Simulation summary

A neutral Mn monovacancy (VMn) (site 2 of 2) in rhombohedral Mn2FeTaO6 (R3, No. 146) (40-atom cell, from the pure elements) was studied in PBEsol, where its formation energy equals 0.81 eV.
tetragonal TiNbSe (P4/nmm, No. 129) was studied in r2SCAN+D3(BJ), where its volume equals 18.3 Å³ per atom.
orthorhombic TaMoB (Cmcm, No. 63) was studied in PBEsol, where its lowest optical phonon at the zone centre (negative if imaginary) equals 132.0 cm⁻¹.
rhombohedral Cd3Zn2SeTe4 (11-20) (R3m, No. 160) (8.8 Å film) was studied in HSE06, where its computed band gap equals 2.26 eV.
Within r2SCAN, a C dopant on a N site (CN) (next to 3 Mo and 3 Ti) in trigonal TiMo2RuN4 (P-3m1, No. 164) (1 in 16) (remark: doubtful: the cells may differ in a second way, such as a distortion that only some of them made, so their differences needn't come from the stated change) is found to have a density of states within about 0.4 eV of the Fermi level of 0.588 states/eV per atom.
monoclinic ScCoTiSi2 (C2/m, No. 12) was studied in MACE-MPA-0 (machine-learned potential) (remark: without LO-TO splitting), where its highest zone-center phonon frequency equals 438 cm⁻¹.
Within r2SCAN, monoclinic SrCu3Ge2 (C2/m, No. 12) is found to have a shortest distance between two atoms of 2.379 Å.
A neutral Pt monovacancy (VPt) (site 2 of 4) in tetragonal Mg2Pt9Sb (P4/mmm, No. 123) (24-atom cell) was studied in r2SCAN, where its density of states within about 0.4 eV of the Fermi level equals 0.569 states/eV per atom.
triclinic KGeTe3 (P-1, No. 2) was studied in PBEsol, where its volume equals 34.6 Å³ per atom.
Within HSEsol, triclinic Tl8S2TeSe (P-1, No. 2) is found to have a volume of 31.3 Å³ per atom.
A Cd dopant on a Tl site (CdTl) in tetragonal Li2TlI3 (P-4m2, No. 115) (1 in 4) was studied in r2SCAN (remark: doubtful), where its largest spin moment on one atom equals 0.591 μB.
A neutral Cu monovacancy (VCu) in hexagonal SrMgCu2 (P63/mmc, No. 194) (32-atom cell) was studied in PBEsol, where its density of states within about 0.4 eV of the Fermi level equals 0.489 states/eV per atom.
hexagonal BeZn2STe2 (P63mc, No. 186) was studied in SOGGA, where its bulk modulus equals 62 GPa.
tetragonal Rh3BSn (P4/mbm, No. 127) was studied in r2SCAN, where its volume equals 13.9 Å³ per atom.
trigonal Mg5Pd (P31m, No. 157) was studied in rMS-RPBEl, where its density of states within about 0.4 eV of the Fermi level equals 0.377 states/eV per atom.
A neutral In-on-Ag antisite defect (InAg) in cubic Ca2AgIn (Fm-3m, No. 225) (32-atom cell) was studied in r2SCAN, where its density of states within about 0.4 eV of the Fermi level equals 0.561 states/eV per atom.
Within MACE-MPA-0 (machine-learned potential), Li substituting for Pb (site 1 of 2) in PbCdSe2 (C2/m) (1 in 12) is found to have a substitution energy of -0.74 eV.
cubic RhNiCuGa (110) (F-43m, No. 216) (6.1 Å film) was studied in r2SCAN, where its mean distance to the nearest neighbour equals 2.471 Å, its distance between the film's outermost nuclei equals 4.271 Å and its shortest distance between two atoms equals 2.417 Å.
Within r2SCAN+SOC, a neutral Al vacancy in TaCu2Al (P4/mmm) (32-atom cell, from the pure elements) (remark: doubtful: it includes the strain energy of another functional's geometry) is found to have a formation energy of 2.03 eV.
Within LDA, In substituting for Al in C11b Cr2Al (I4/mmm) (1 in 9) (remark: doubtful: the average over energy may be far from the value at the Fermi level itself, and can even change the other way) is found to have a density of states within about 0.4 eV of the Fermi level of 0.806 states/eV per atom.
NpI3 (P63/m) was studied in optPBE-vdW (remark: not the ground state), where its net magnetic moment equals 1.00 μB per atom.
The (001) surface of Rb2VSe5 (C2) (4.9 Å film) was studied in PBEsol (remark: not the ground state), where its largest spin moment on one atom equals 0.972 μB.
Within BEEF-vdW, monoclinic TaNb6Ru7 (100) (C2/m, No. 12) (9.2 Å film) (remark: doubtful: it includes the strain energy of another functional's geometry) is found to have a surface energy of 2.65 J/m².
Within HSE06, the (11-20) surface of MgO (P63mc) (6.5 Å film) is found to have a mean distance to the nearest neighbour of 1.910 Å, a distance between the film's outermost nuclei of 4.814 Å and a shortest distance between two atoms of 1.877 Å.
rhombohedral Pd6Ga8Al (R-3, No. 148) was studied in MGGAC, where its density of states within about 0.4 eV of the Fermi level equals 0.241 states/eV per atom.
Within r2SCAN, trigonal KAgOsCl6 (P312, No. 149) is found to have a lattice constant a of 6.732 Å and a lattice constant c of 6.569 Å.
Co2AlSi2 (P-3m1) was studied in r2SCAN+SOC, where its density of states within about 0.4 eV of the Fermi level equals 0.325 states/eV per atom.
Within HSE06, the (110) surface of VHfTaC3 (I4mm) (4.4 Å film) is found to have a computed band gap of 0.00 eV.
monoclinic Sc6P2As3Sb (C2/m, No. 12) was studied in HSE06, where its density of states within about 0.4 eV of the Fermi level equals 0.098 states/eV per atom.
The (110) surface of VIr8 (I4/mmm) (11.4 Å film) was studied in HSEsol, where its computed band gap equals 0.00 eV.
Within r2SCAN, a Ga dopant on an Al site (GaAl) in tetragonal TaAl (I41/amd, No. 141) (1 in 18) is found to have a density of states within about 0.4 eV of the Fermi level of 0.534 states/eV per atom.
A neutral S monovacancy (VS) (4-fold site) in tetragonal Hf4CuS8 (I-4m2, No. 119) (26-atom cell, from the pure elements) was studied in r2SCAN, where its formation energy equals 4.14 eV.